CCSD(T)//ωB97X-D3(BJ) predicts that the ReCl2 + O⁻ channel of DEA to gaseous ReOCl2 (remark: not checked against measurements; some of this molecule's thresholds have a large triples correction) has a thermochemical reaction threshold ΔE(0 K) of 5.06 eV.